Within PET-MAD-S 1.6+D3(BJ) (machine-learned potential), SrMgZn₂HF₇ [Amm2, #38] (remark: doubtful: the cell and its end members may not have kept one structure) is found to have an energy of mixing from SrMgZn2F8 and SrMgZn2H8 in the Cmmm structure of -5.376 meV/atom.